Simulation summary

Formula; Symmetry; System; Method; Work function Φ [eV]
Co2NiCu2 (10-11) surface; R-3m; film 6.4 angstroms in thickness; r2SCAN; 4.50